Within r²SCAN+rVV10, BiCl6Tb (C2) is found to have a hole DOS mass mdh of 6.2 m_0, a valence band effective density of states Nv at 300 K of 3.9e+20 per cm³ and an energy spacing of the two uppermost valence bands of 0.43 eV.
Within r2SCAN, Ac2CdO6Tc (C2/m) is found to have a magnetic moment per atom of 0.0 Bohr magnetons per atom.
BrI2Rb3 (P-3m1) was studied in r²SCAN+rVV10, where its shortest Rb–Br bond length equals 3.46 Å and its shortest Rb–I bond length equals 3.63 Å.
Within HSE06, GeTe5Tl2 (P4/mbm) is found to have a computed VBM–CBM gap of 0.2 eV. As measured, it has a band gap of 0.17 eV (Seebeck curve shape).
Ca4NRh (C2/c) was studied in r2SCAN, where its bare plasma frequency ωpl equals 2.46 eV, its Fermi velocity vF (rms) equals 3.66 ×10⁵ m/s, its product of resistivity and mean free path equals 31.5 ×10⁻¹⁶ Ω m², its lowest plasma frequency ωp equals 1.89 eV, its highest plasma frequency ωp in any direction equals 3.02 eV and its product of resistivity and electron mean free path along the most favourable axis equals 21.9 ×10⁻¹⁶ Ω m².
Within HSE06, B4F2HgO6 (P-1) is found to have a computed VBM–CBM gap of 5.0 eV.
Within r2SCAN, AsLaNiPRh (P4/nmm) is found to have a density of states at the Fermi level of 0.31 per eV per atom.
Within r2SCAN, CuGa2PdTi2 (P-6m2) is found to have a bare plasma frequency ωpl of 3.68 eV, a Fermi velocity vF (rms) of 4.38 ×10⁵ m/s, a product of resistivity and mean free path of 16.8 ×10⁻¹⁶ Ω m², a lowest plasma frequency ωp of 2.81 eV, a highest plasma frequency ωp in any direction of 4.98 eV and a product of resistivity and electron mean free path along the most favourable axis of 9.92 ×10⁻¹⁶ Ω m².
Bi2EuPd2 (P4/nmm) was studied in HSE06, where its computed VBM–CBM gap equals 0.0 eV.
Within r2SCAN, Bi2CuS5Sb (Cmc21) is found to have a B0 of 34 GPa.
Within r²SCAN+rVV10, Ruddlesden-Popper Cd2Cl7Rb3 is found to have a B0 of 29 GPa.
Within r²SCAN+rVV10, IrPd2Te6 (C2/m) is found to have a number of electrons in occupied 4d states per Pd atom of 9.1, a Pd 4d-band center vs. EF (occupied states) of -3.92 eV, a number of electrons in occupied 5d states per Ir atom of 8.1, an Ir 5d-band center vs. EF (occupied states) of -2.86 eV, a number of electrons in occupied 5s states per Te atom of 1.9 and a Te 5s-band center vs. EF (occupied states) of -11.59 eV.
CCrFe2Sn (C2/m) was studied in r2SCAN, where its resistivity–mean free path product along the worst axis equals 33.3 ×10⁻¹⁶ Ω m².
Within r2SCAN, Co4Pd2Pt (Cmmm) is found to have a volume of 13 Å3/atom.
Within r²SCAN+rVV10, I8In3K (C2/m) is found to have a number of electrons in occupied 3p states per K atom of 6.0, an occupied K 3p band center relative to the valence band maximum of -13.40 eV, a number of electrons in occupied 5s states per In atom of 1.4, an occupied In 5s band center relative to the valence band maximum of -4.20 eV, a number of electrons in occupied 5p states per In atom of 1.4 and a number of electrons in occupied 5p states per I atom of 5.3.
EuF3Li (Pm-3m) was studied in r2SCAN, where its formation energy equals -3.7 eV per atom.